* scission of surface-bound SiHOH into surface-bound OH and SiH on W(110): harmonic transition-state theory on r²SCAN+rVV10//rev-vdW-DF2 (remark: the same calculation in rev-vdW-DF2 missed its lab check on barriers) log₁₀ of the forward rate constant k_f (s⁻¹) at 200 °C 3.4, log₁₀ of the forward rate constant k_f (s⁻¹) at 300 °C 5.0, log₁₀ of the forward rate constant k_f (s⁻¹) at 400 °C 6.0, log10 of the reverse rate constant in s⁻¹ at 300 °C, per site at unit coverages 3.3
* H scission step SiH3OC(CF3)(CHC(CF3)(O))* → SiH2OC(CF3)(CHC(CF3)(O))* + H* on the (111) facet of Ir: harmonic transition-state theory on optB88-vdW//rev-vdW-DF2 (remark: the same calculation in rev-vdW-DF2 missed its lab check on barriers; the path may rise further; it probably has a faster way to split; only an estimate, as no saddle converged) log₁₀ of the forward rate constant k_f (s⁻¹) at 200 °C 12.1, log₁₀ of the forward rate constant k_f (s⁻¹) at 300 °C 12.2, log₁₀ of the forward rate constant k_f (s⁻¹) at 400 °C 12.3, log10 of the fraction of gas-phase collisions with the surface that lead to reaction at 300 °C -3.2